{"formula": "Ti3Ni2Au3", "sg": "P-62m", "xc": "r²SCAN", "distance between the nearest titanium and nickel atoms [angstrom]": 2.55, "distance between the nearest nickel and gold atoms [angstrom]": 2.61}
{"formula": "CeMgSn₂", "sg": "I4̄2m, no. 121", "xc": "r²SCAN", "shortest Sn–Sn bond length [angstrom]": 2.94, "distance between the nearest magnesium and tin atoms [angstrom]": 3.05, "distance between the nearest cerium and tin atoms [angstrom]": 3.23}
{"formula": "YCuAuIn", "sg": "F4̄3m, no. 216", "xc": "r²SCAN", "distance between the nearest copper and indium atoms [angstrom]": 2.94, "distance between the nearest yttrium and gold atoms [angstrom]": 2.94, "distance between the nearest yttrium and copper atoms [angstrom]": 2.94}
{"formula": "Rb₂HfBrCl₅", "sg": "I4mm, no. 107", "xc": "r²SCAN+rVV10", "distance between the nearest hafnium and chlorine atoms [angstrom]": 2.45, "distance between the nearest hafnium and bromine atoms [angstrom]": 2.62, "distance between the nearest rubidium and bromine atoms [angstrom]": 3.57}
{"formula": "Ba₂LaCu₆", "sg": "P6/mmm, no. 191", "xc": "r²SCAN", "shortest Cu–Cu bond length [angstrom]": 2.46, "distance between the nearest lanthanum and copper atoms [angstrom]": 3.23, "distance between the nearest barium and copper atoms [angstrom]": 3.30}
{"formula": "Ru₂IrO₆", "sg": "P321, no. 150", "xc": "r²SCAN", "distance between the nearest ruthenium and oxygen atoms [angstrom]": 1.96, "distance between the nearest iridium and oxygen atoms [angstrom]": 1.97}
{"formula": "C₁₉H₁₄O₃", "sg": "P1̄, no. 2", "xc": "r²SCAN+rVV10", "distance between the nearest carbon and hydrogen atoms [angstrom]": 1.08, "distance between the nearest carbon and oxygen atoms [angstrom]": 1.22, "shortest C–C bond length [angstrom]": 1.37}
{"formula": "Ti2Ni3Pt4", "sg": "C2/m", "xc": "r²SCAN", "distance between the nearest titanium and nickel atoms [angstrom]": 2.56, "distance between the nearest nickel and platinum atoms [angstrom]": 2.61}
{"formula": "NaAgZn₂Br₆", "sg": "C2/c, no. 15", "xc": "r²SCAN+rVV10", "distance between the nearest zinc and bromine atoms [angstrom]": 2.37, "distance between the nearest silver and bromine atoms [angstrom]": 2.79, "distance between the nearest sodium and bromine atoms [angstrom]": 2.87}
{"formula": "K₃CeAc₂O₆", "sg": "C2/m, no. 12", "xc": "r²SCAN+U", "distance between the nearest cerium and oxygen atoms [angstrom]": 2.44, "distance between the nearest actinium and oxygen atoms [angstrom]": 2.54, "distance between the nearest potassium and oxygen atoms [angstrom]": 2.84}
{"formula": "Ag₆ZnSn", "sg": "P1̄, no. 2", "xc": "r²SCAN", "distance between the nearest silver and zinc atoms [angstrom]": 2.72, "distance between the nearest silver and tin atoms [angstrom]": 2.86}
{"formula": "Ba₆Sb₂PS", "sg": "P2₁/c, no. 14", "xc": "r²SCAN+rVV10", "distance between the nearest barium and phosphorus atoms [angstrom]": 3.09, "distance between the nearest barium and sulfur atoms [angstrom]": 3.11, "distance between the nearest barium and antimony atoms [angstrom]": 3.49}
{"formula": "Pd₅TlSb", "sg": "P4/mmm, no. 123", "xc": "r²SCAN", "distance between the nearest palladium and antimony atoms [angstrom]": 2.64, "shortest Pd–Pd bond length [angstrom]": 2.87, "distance between the nearest palladium and thallium atoms [angstrom]": 2.87}
{"formula": "Fe₁₅Rh", "sg": "Pm3̄m, no. 221", "xc": "r²SCAN", "shortest Fe–Fe bond length [angstrom]": 2.47, "distance between the nearest iron and rhodium atoms [angstrom]": 2.52}
{"formula": "PbBi₂Se₂S₂", "sg": "R3̄m, no. 166", "xc": "r²SCAN+rVV10", "distance between the nearest bismuth and selenium atoms [angstrom]": 2.84, "distance between the nearest lead and sulfur atoms [angstrom]": 2.95}
{"formula": "Nb3W2Mo2", "sg": "P-1", "xc": "r²SCAN", "shortest W–W bond length [angstrom]": 2.70, "distance between the nearest tungsten and molybdenum atoms [angstrom]": 2.73, "distance between the nearest niobium and molybdenum atoms [angstrom]": 2.74}
{"formula": "AuBe5-type GdCu₅", "xc": "r²SCAN", "shortest Cu–Cu bond length [angstrom]": 2.45, "distance between the nearest gadolinium and copper atoms [angstrom]": 2.91}
{"formula": "La₈GeSb₃Te₄", "sg": "R3̄m, no. 166", "xc": "r²SCAN+rVV10", "distance between the nearest lanthanum and germanium atoms [angstrom]": 3.10, "distance between the nearest lanthanum and antimony atoms [angstrom]": 3.20, "distance between the nearest lanthanum and tellurium atoms [angstrom]": 3.27}
{"formula": "La8Ga2Ti2O19", "sg": "Pm", "xc": "r²SCAN", "distance between the nearest gallium and oxygen atoms [angstrom]": 1.76, "distance between the nearest titanium and oxygen atoms [angstrom]": 1.78, "distance between the nearest lanthanum and oxygen atoms [angstrom]": 2.36}
{"formula": "Rb3NaCd2F9", "sg": "P-3m1", "xc": "r²SCAN", "distance between the nearest cadmium and fluorine atoms [angstrom]": 2.13, "distance between the nearest sodium and fluorine atoms [angstrom]": 2.23, "distance between the nearest rubidium and fluorine atoms [angstrom]": 3.03}
{"formula": "YbOsB₄", "sg": "Pbam, no. 55", "xc": "r²SCAN", "shortest B–B bond length [angstrom]": 1.74, "distance between the nearest osmium and boron atoms [angstrom]": 2.25, "distance between the nearest ytterbium and boron atoms [angstrom]": 2.60}
{"formula": "NaVTeO₆", "sg": "P3̄1c, no. 163", "xc": "r²SCAN", "distance between the nearest vanadium and oxygen atoms [angstrom]": 1.88, "distance between the nearest tellurium and oxygen atoms [angstrom]": 1.93, "distance between the nearest sodium and oxygen atoms [angstrom]": 2.45}
{"formula": "Zn(NH₃)₂Se₄", "sg": "P2₁, no. 4", "xc": "r²SCAN+rVV10", "distance between the nearest nitrogen and hydrogen atoms [angstrom]": 1.02, "distance between the nearest zinc and nitrogen atoms [angstrom]": 2.04, "shortest Se–Se bond length [angstrom]": 2.35}
{"formula": "FrNiPS₄", "sg": "I4/mcm, no. 140", "xc": "r²SCAN+rVV10", "distance between the nearest phosphorus and sulfur atoms [angstrom]": 2.05, "distance between the nearest nickel and sulfur atoms [angstrom]": 2.20, "distance between the nearest francium and sulfur atoms [angstrom]": 3.66}
{"formula": "Hf₃TaAl₂C₂", "sg": "P3m1, no. 156", "xc": "r²SCAN", "distance between the nearest tantalum and carbon atoms [angstrom]": 2.21, "distance between the nearest hafnium and carbon atoms [angstrom]": 2.24, "distance between the nearest tantalum and aluminum atoms [angstrom]": 2.88, "distance between the nearest hafnium and aluminum atoms [angstrom]": 2.98}
{"formula": "BaAgCuBr₅", "sg": "C2/c, no. 15", "xc": "r²SCAN+U+rVV10", "distance between the nearest copper and bromine atoms [angstrom]": 2.41, "distance between the nearest silver and bromine atoms [angstrom]": 2.57, "distance between the nearest barium and bromine atoms [angstrom]": 3.28}
{"formula": "C4H6N2O7SSr", "sg": "P-1", "xc": "r²SCAN+rVV10", "distance between the nearest oxygen and hydrogen atoms [angstrom]": 0.97, "distance between the nearest carbon and oxygen atoms [angstrom]": 1.25, "distance between the nearest carbon and nitrogen atoms [angstrom]": 1.33, "distance between the nearest nitrogen and sulfur atoms [angstrom]": 1.61, "distance between the nearest strontium and oxygen atoms [angstrom]": 2.50}
{"formula": "LiCrHfS₄", "sg": "Imma, no. 74", "xc": "r²SCAN", "distance between the nearest lithium and sulfur atoms [angstrom]": 2.38, "distance between the nearest chromium and sulfur atoms [angstrom]": 2.44, "distance between the nearest hafnium and sulfur atoms [angstrom]": 2.54}
{"formula": "Mg₂RhAu₆", "sg": "C2/m, no. 12", "xc": "r²SCAN", "distance between the nearest magnesium and rhodium atoms [angstrom]": 2.75, "distance between the nearest magnesium and gold atoms [angstrom]": 2.76, "shortest Au–Au bond length [angstrom]": 2.78}
{"formula": "CaCoHf₂N₄", "sg": "Cmcm, no. 63", "xc": "r²SCAN", "distance between the nearest cobalt and nitrogen atoms [angstrom]": 1.92, "distance between the nearest hafnium and nitrogen atoms [angstrom]": 2.11, "distance between the nearest calcium and nitrogen atoms [angstrom]": 2.43}
{"formula": "In3Te", "sg": "P4/mmm", "xc": "r²SCAN+rVV10", "distance between the nearest indium and tellurium atoms [angstrom]": 3.30, "shortest In–In bond length [angstrom]": 3.34}
{"formula": "TiCr6P4", "sg": "P-6m2", "xc": "r²SCAN", "distance between the nearest chromium and phosphorus atoms [angstrom]": 2.29, "distance between the nearest titanium and phosphorus atoms [angstrom]": 2.65}